sublimation Fe2(iPr-amd)4(s) → Fe2(iPr-amd)4(g), C2/c phase, molecular solid, 2 formula units in each primitive cell by r2SCAN-D4//rev-vdW-DF2 (remark: the same calculation in rev-vdW-DF2 missed its lab check on differences between like compounds) → electronic sublimation energy (no vibrational corrections) 148.6 kJ/mol, sublimation enthalpy at 298 K from the static energy with a −2RT correction 143.6 kJ/mol, D4 London dispersion contribution to the sublimation energy (no vibrations) 112.0 kJ/mol
solid Y(C10H10F7O2)3(bipy) (C10H10F7O2 has SMILES CC(C)(C)C(=O)C=C([O-])C(F)(F)C(F)(F)C(F)(F)F), molecular crystal, space group P21/c, 4 formula units per primitive cell, hypothetical packing copied from the Dy analogue by PBE0-D4//rev-vdW-DF2 (remark: the same calculation in rev-vdW-DF2 missed its lab check on differences between like compounds) → electronic sublimation energy (no vibrational corrections) 159.2 kJ/mol, sublimation enthalpy at 298 K from the static energy with a −2RT correction 154.3 kJ/mol, D4 London dispersion contribution to the sublimation energy (no vibrations) 178.1 kJ/mol
solid C12H36AsClN2Si4 (SMILES C[Si](C)(C)N([As](Cl)N([Si](C)(C)C)[Si](C)(C)C)[Si](C)(C)C), molecular crystal, space group Pbca, Z = 8 by r2SCAN+rVV10//rev-vdW-DF2 (remark: the same calculation in rev-vdW-DF2 missed its lab check on differences between like compounds) → electronic sublimation energy (no vibrational corrections) 120.2 kJ/mol, sublimation enthalpy at 298 K from the static energy with a −2RT correction 115.2 kJ/mol
sublimation 1/2 Al2(C6H14NO)2(Me)4(s) → AlC8H20NO(g) (C6H14NO has SMILES CC(C)N([O-])C(C)C), crystalline molecular solid, P-1 symmetry, primitive-cell Z = 1 by r2SCAN+rVV10//rev-vdW-DF2 (remark: the same calculation in rev-vdW-DF2 missed its lab check on differences between like compounds) → electronic sublimation energy (no vibrational corrections) 155.3 kJ/mol, subl. enthalpy (298 K) 150.3 kJ/mol